Calculated properties

[rev-vdW-DF2//r2SCAN+rVV10] hydroxylated monoclinic HfO2(001) with 7.6×10¹⁴ bridging OH/cm², after adsorbing 1.9×10¹⁴ HF/cm², reaction HF(g) → HF(surface, split or whole), surface unit cell of 1.05 nm² (remark: not checked against measurements): mean energy change of the reaction on going from zero to this coverage = -1.52 eV, coverage-averaged reaction energy, 0.9 nm⁻² → this coverage = -1.61 eV
[ωB97M-V//ωB97X-D3(BJ)] the gas-phase dissociation RhH(PF3)⁻ → Rh(PF3) + H⁻ (remark: not checked against measurements): dissociation energy D_0 = 3.35 eV
[ωB97M-V/SMD//B3LYP-D4] the aqueous cleavage of the In-As bond of In(OH)2(H2O)-AsH2 (a cluster model of InAs) by H2SO4, 3 further explicit waters, etchant at 1 mol/L, its parts already together, a path on which the metal first binds the new group (remark: this method missed its lab check; includes the metal's uptake of water; the metal may hold too few waters): ΔG of the reactant complex vs. separated reactants (25 °C) = -89.3 kJ/mol, G(first intermediate) − G(separated reactants) at 25 °C (intermediate with the bond intact and a new non-water group on the metal) = -99.2 kJ/mol, Gibbs free energy change from the isolated reactants to the second transition state (involving 2 H transfers) at 25 °C = -4.6 kJ/mol, second-intermediate free energy referenced to the free reactants (bond not yet broken, entering group other than water bonded to the metal, 25 °C) = -61.8 kJ/mol, TS3 free energy referenced to the free reactants (In-O bond making, 25 °C) = -49.6 kJ/mol, G_rel of intermediate 3 (bond intact, new non-H2O ligand on metal, zero at separated reactants, 25 °C) = -56.3 kJ/mol
[r2SCAN-D4//ωB97X-D3(BJ)] the gas-phase ion-pair formation e⁻ + SnF(NH2)2 → SnF(NH2)⁺ + NH2⁻ + e⁻ (remark: not checked against measurements): thermochemical threshold at 0 K = 9.64 eV
[r2SCAN-D4/SMD//B3LYP-D4] reaction of HF with SiF3–OSi(OH)3 (model compound for SiO2) that cleaves the Si–O linkage in aqueous solution, 1 M etchant, 3 more waters treated explicitly, associative channel (remark: this method missed its lab check): ΔG‡(25 °C, largest rise from reactants or any earlier minimum) = 28.3 kJ/mol, common logarithm of the transition-state theory (TST) rate per bond per second in 1 molar etchant at 25 °C = 7.8
[RPBE//rev-vdW-DF2] the reaction CHCC* → CHC* + C* on Si-terminated PtSi(011) (axes b < a < c) (remark: the surface itself rearranges): ETS − EIS, with the adsorbed reactant as initial state = 2.70 eV
[PBEsol ΔSCF on r2SCAN+rVV10 geometries] monoclinic ZrO2(-111) hydroxylated to 4.5 bridged OH groups/nm², S atom (in CH3S; bonded to C, and to Zr of the surface; accepting an H bond from O) of reacted MeSH (split into CH3S (on Zr) and H (on O)), 0.75 nm⁻² coverage (remark: not checked against measurements; other products may be lower): core-level S 2p3/2 binding-energy shift (relative to S bonded to H and C in gaseous MeSH) = -3.36 eV
[rev-vdW-DF2] atomic N adsorbed on Ni/Si-terminated NiSi(010) (axes b < a < c): nearest-neighbour N_ads–Si_surf distance = 1.74 Å, nearest-neighbour N_ads–Ni_surf distance = 2.00 Å
[r2SCAN+rVV10 on rev-vdW-DF2 geometries] hydroxylated α-Al2O3(0001) (15.3 bridging OH/nm²), ordered monolayer of the silanetriol C12H12O3Si (O-H* + R-Si(OH)3 → O-Si(OH)2R* + H2O, R = biphenyl-4-yl), 2-molecule cell, 5.11 molecules/nm² (remark: not checked against measurements; the silanes aren't cross-linked): ΔE_rxn per molecule (vs uncoated surface + gas, negative if favourable) = 0.22 eV
[ωB97M-V//ωB97X-D3(BJ)] gas-phase dissociative ionization e⁻ + InMe2(GeH3) → InMe2⁺ + GeH3 + 2 e⁻ (remark: not checked against measurements): thermochemical threshold at 0 K = 8.43 eV
[r2SCAN+rVV10] tetragonal (P42/nmc) Hf0.5Zr0.5O2 with La on 6.25% of the cation sites, Ga on 6.25% of the cation sites and compensating vacancies on 3.12% of the O sites, stress-free, one quasi-random Hf14Zr14La2Ga2O62 cell (remark: this method missed its lab check; the tetragonal cell is distorted, and is tetragonal only on average; the cell is held, and may deform if free): mean strain-clamped static permittivity, electronic plus ionic = 34.1, lowest principal static dielectric constant at constant strain = 25.5, intermediate principal value of the clamped static dielectric tensor = 32.1, largest principal static relative permittivity ε^S = 44.7
[GGA-PBEsol] fully strained (unrelaxed in-plane) epitaxial Zn layer on Al(100) (remark: the same calculation in r2SCAN+rVV10 missed its lab check on wetting): differential formation energy per atom of monolayer 1, unstrained bulk metal reference (wetting if negative) = 0.02 eV, formation energy per atom of monolayer 2 relative to the unstrained bulk metal = 0.06 eV, formation energy per atom of monolayer 3 relative to the unstrained bulk metal = 0.02 eV, difference in surface energy between the 1 ML-covered and clean substrate, film atoms referenced to the bulk metal = 0.04 J/m², energy released per atom on forming the first monolayer from free gas-phase atoms (positive if exothermic) = 1.56 eV, E_buried − E_overlayer per film atom, for the first monolayer under the top substrate layer = 0.03 eV
[LAK on r2SCAN geometries] low-density non-crystalline InGaZnO4 (mass density 4.75 g/cm³), H atom (no metal; nearest O at 2.59 and 3.43 Å; H at 0.747 Å) at an O vacancy holding two H (charge +1; as H2; the missing O was bonded to 1 Ga and 2 Zn; nearest metals Ga at 1.8 Å, Zn at 2.6 Å, Zn at 2.8 Å, In at 3.1 Å and Ga at 3.7 Å) (remark: a learned potential made the glass; the structure isn't a minimum in HSE06; this form is never the stable one in HSE06): local s spin magnetization inside the PAW sphere = 0.001 electrons
[r²SCAN] NbRhP (Pnma), r2SCAN structure, axes b < a < c: ⟨vF⟩ = 3.09 ×10⁵ m/s
[r2SCAN+rVV10] SiMe3(NEt2) adsorbed on bare Cu(111), molecular adsorbate, areal density 1.14 nm⁻²: deformation energy of the substrate = 0.01 eV, adsorbate contribution to the deformation energy = 0.07 eV, interaction term of the adsorption energy, with adsorbate and surface in their deformed geometries = -0.95 eV, nonlocal vdW term of the adsorption energy = -0.63 eV
[rev-vdW-DF2//r2SCAN+rVV10] a-SiO2 (4.1 OH/nm²), MoO2Br2 adsorbed on a full inhibitor layer of acetic acid (bound by AcOH + OH* → C2H3O2* + H2O; 3.4 per nm²), less one molecule per cell,, 1.45 nm² surface unit cell (remark: not checked against measurements; one patch of a glass that a learned potential made; the slab has a lower form): molecular adsorption energy (negative if bound) = -0.63 eV